First-principles data

At the Boltzmann equation in r2SCAN+rVV10 level, OsAsS (space group Pbca) shows a relative coherence contribution to the lattice thermal conductivity at 300 K (BTE, r2SCAN) of 0.34 %, a ratio of maximum to minimum directional lattice thermal conductivity at 300 K from the Boltzmann transport equation with the r2SCAN functional of 1.15, a minimum over directions of the lattice thermal conductivity κl at 300 K from r2SCAN Boltzmann transport of 27.82 W/m·K, a mean relative phonon linewidth at 300 K (BTE, r2SCAN) of 0.26 % and a direction-averaged lattice thermal conductivity κL at 300 K from dispersion-corrected r2SCAN of 29.8 W/m·K.

According to Boltzmann equation in r2SCAN+rVV10, Tl3PbZrTe4I (space group P21/c) has a relative coherence contribution to the lattice thermal conductivity at 300 K (BTE, r2SCAN) of 38.02 %, a ratio of maximum to minimum directional lattice thermal conductivity at 300 K from the Boltzmann transport equation with the r2SCAN functional of 1.25, a minimum over directions of the lattice thermal conductivity κl at 300 K from r2SCAN Boltzmann transport of 0.46 W/m·K, a mean relative phonon linewidth at 300 K (BTE, r2SCAN) of 5.89 % and a direction-averaged lattice thermal conductivity κL at 300 K from dispersion-corrected r2SCAN of 0.51 W/m·K.

At the Boltzmann equation in r2SCAN level, ZnAl2O4 spinel (space group Fd-3m) shows a relative coherence contribution to the lattice thermal conductivity at 300 K (BTE, r2SCAN) of 3.33 %, a ratio of maximum to minimum directional lattice thermal conductivity at 300 K from the Boltzmann transport equation with the r2SCAN functional of 1.00, a minimum over directions of the lattice thermal conductivity κl at 300 K from r2SCAN Boltzmann transport of 29.10 W/m·K, a mean relative phonon linewidth at 300 K (BTE, r2SCAN) of 0.79 %, an average κL at 300 K (BTE, r2SCAN) of 29.10 W/m·K and an isotropically averaged lattice contribution to the thermal conductivity for a crystallite size of 20 nm at 300 K (DFT, r2SCAN) of 8.3 W/m·K. Experimentally, ZnAl2O4 (Fd-3m) has a thermal conductivity of 27.3 W/(m K) (ceramic, 97.0% dense, xenon flash).

At the Boltzmann equation in r2SCAN+rVV10 level, Td-MoTe2 shows a relative coherence contribution to the lattice thermal conductivity at 300 K (BTE, r2SCAN) of 0.74 % and a mean relative phonon linewidth at 300 K (BTE, r2SCAN) of 0.97 %.